Simulation summary

With r²SCAN, we obtain for Li6Ba4TaNbN8 in C2 (remark: doubtful) an average electron effective mass of 1.00 m0.